Computed values

In17Mo2TcSbO36 (P1); r2SCAN; density ρ: 7.00 g/cm3; signed distance to the hull of all other phases (positive above): 38 meV per atom; E$_{coh}$ per atom: 4.69 eV per atom
tetragonal SrCa$_3$LuYHf$_8$Cu$_3$Te$_6$ (I4/mmm); PBEsol; magnetic moment per atom: 0.00 μ_B/atom